When O_i near the a-HfO₂/a-InGa₃Zn₂O₈ interface (0.3 Å into the amorphous InGa3Zn2O8 from interface 1, bonded to 1 O + 2 Zn at charge +1, bonded to 2 Hf + 2 Zn at charge -2) is calculated with TASK (remark: one site in one model; a metastable level in HSE06; includes a wider rearrangement of the stack; the same calculation in HSE06 missed its lab check), the 0/-1 trap level above the valence band edge of amorphous InGa₃Zn₂O₈ is 1.67 eV.
We ran r2SCAN on substitutional La on an Al site near the amorphous Al₂O₃/amorphous InGa₃Zn₂O₈ interface (0.4 Å into the amorphous InGa3Zn2O8 from interface 1, at a site bonded to 5 O) (remark: one site in one model; a metastable level in HSE06; the glass itself may hold the carrier; includes a wider rearrangement of the stack; involves a charge at which the stack's own anions bond to each other; not converged with the cell's size) and found that its +2/+1 trap level above the valence band edge of amorphous InGa₃Zn₂O₈ is 1.45 eV.